DFT results

| compound | space group | method | CBM effective mass [m0] |
|---|---|---|---|
| Lu2AlGaO6 | R3 | DFT (PBE) | 0.37 |